{"formula": "DyFeSi", "sg": "#129", "xc": "PBEsol", "ρ [g cm⁻³]": 8.03, "total density of states (TDOS) at EF [per eV per atom]": 0.97}